First-principles data

Task: estimate the r2SCAN meta-GGA result for trigonal CeCu2P2 [#164] (temperature: 600, carriers: holes, doping: 21).
Answer: ratio of POP to total scattering rate for holes in the pristine crystal at T = 600 K 77 %, hole deformation potential Ξh 1.1 eV, electronic contribution to the dielectric constant as entered in AMSET 29.3, ε_static as supplied to AMSET 37.9 and polar phonon effective energy ħω_eff 29 meV